Computed values

r²SCAN gives intermetallic HfCo₄Ga₃ (space group #123) a normalized volume derivative of the magnetic moment, (V/M)(dM/dV) of 2.14 and a bulk modulus (K) of 167 GPa.